Simulation summary

(101)-oriented α-cristobalite SiO₂ with 4.9 × 10¹⁴ surface F atoms/cm², O atom (bonded to O and Si of the surface) of adsorbed atomic O, surface coverage 0.61 nm⁻² | PBEsol ΔSCF on r²SCAN+rVV10 geometries (remark: not checked against measurements; a bond of the surface opens; less sure, as electrons probably drifted into a level that the hole pulls down) | ΔBE(O 1s) vs. gas-phase H₂O (reference O bonded to 2 H): 0.21 eV
bare (001) surface of C54-TiSi₂, O atom (in CO; bonded to C, and to Ti of the surface) of reacted CoCp(CO)2 (split into C5H5Co (on Si and Ti), CO (on Ti) and CO (on Si and Ti)), surface coverage 0.64 nm⁻² | RPBE ΔSCF on r²SCAN+rVV10 geometries (remark: its lab check passed, but had no case like this; the thin slab distorts; the surface is metastable, as it has a lower form; other products may be lower) | O 1s binding energy (referenced to the Fermi level, calibrated to one measured line): 530.59 eV
Ge–H bond-breaking reaction of Ge(SiH₃)₂F–H, a cluster model for SiGe, with OH⁻(aq), 3 extra explicit H2O, [etchant] = 1 M, associative pathway | r²SCAN-D4/SMD//B3LYP-D4 (remark: this method missed its lab check) | complexation free energy at 25 °C (reactant complex minus separated reactants): 26.0 kJ mol⁻¹ | Gibbs free energy of the intermediate (adduct) relative to the separated reactants at 25 °C: -8.1 kJ mol⁻¹ | ΔG(separated reactants → TS2) at 25 °C (2 H transfers with Ge–H bond breaking): 72.8 kJ mol⁻¹ | relative free energy of the product complex (PC) at 25 °C, with the sum of the isolated reactants set to zero: -22.9 kJ mol⁻¹
tetragonal IrO₂ (space group P4₂/mnm, #136), one F atom captured by the O monovacancy | PBEsol on rescaled r²SCAN geometries (remark: not checked against measurements) | log₁₀ c_v for 50% F trapping at 100 °C (c_v in vacancies per host atom): -64.7 | log₁₀ c_v for 50% F trapping at 400 °C (c_v in vacancies per host atom): -35.9 | log₁₀ c_v for 50% F trapping at 800 °C (c_v in vacancies per host atom): -22.5
amorphous solid TaN, quenched from the melt, no thermal motion | r²SCAN + Kubo-Greenwood on PBEsol geometries (remark: this method missed its lab check on glasses; the true value may be far higher, owing to localization; a learned potential made the glass) | residual resistivity: 310 micro-ohm cm
anatase cell of 8 TiO₂ units with 1 of its titanium atoms replaced by silicon, monoclinic Cm-phase film, (101) orientation, biaxial strain of +2% | DFT (PBEsol) (remark: not checked against measurements) | lowest zone-center optical phonon frequency of the 24-atom cell without LO-TO splitting: 56 cm-1 | maximum zone-center optical frequency ω_max for the 24-atom cell excluding LO-TO splitting: 811 cm-1
wurtzite ZnO with Mg on 50% of the cation sites, with the dopants filling adjacent basal planes in turn, stress-free, Zn24Mg24O48 cell, uniform polarization reversal through the layered hexagonal structure | DFT-LDA (remark: the same calculation in r2SCAN+rVV10 missed its lab check; real films switch at far lower fields) | homogeneous-switching coercive field from the path's steepest slope, forward: 9.7 MV/cm | intrinsic coercive field from the maximum slope of the switching path, backward: 9.7 MV/cm
Y-doped layered hexagonal GaN (16.7% of cation sites, layers held flat), epitaxially strained to the (0001) plane of the wurtzite phase at -2% biaxial strain, single Ga₄₀Y₈N₄₈ SQS | DFT-LDA (remark: not checked against measurements) | cell parameter a: 3.192 Å | c-axis length: 5.562 Å
Ge(100)-(2×1):Cl with one Cl on each dimer atom, etch step (*Ge)2(*GeCl)GeCl + H(g) → (*Ge)2GeHCl + *GeCl• (H• breaking the Ge-Ge dimer bond), 1.28 nm² supercell | r²SCAN+rVV10 | zero-point correction to ΔE_r, infinitely separated reactants to product: 0.19 eV
hexagonal ZrPtGa (space group P6̄2m, #189), crystal structure from r2SCAN | r2SCAN meta-GGA | resistivity–mean free path product for transport along a, constant-λ approximation: 418 ×10⁻¹⁶ Ω m² | ρ₀λ product along c (constant mean free path approximation): 9.68 ×10⁻¹⁶ Ω m² | ρ×λ figure of merit (constant mean free path, from the isotropic average of the conductivity tensor): 27.7 ×10⁻¹⁶ Ω m²
H2 adsorbed on Ru(0001) precovered with 1.3 dmbd per nm², 1.59 nm² cell, dmbd: 2,3-dimethylbutadiene | rev-vdW-DF2 | shortest H-Ru distance (adsorbate H, surface Ru): 1.72 Å | d_H–H of the adsorbed species: 0.95 Å
the gas-phase ligand exchange TiBr4 + SiH2I2 → TiBr3I + SiH2BrI | PW6B95-D3(BJ)//ωB97X-D3(BJ) (remark: not checked against measurements) | activation enthalpy at 298 K relative to the separated reactants on the singlet surface: 85.2 kJ mol⁻¹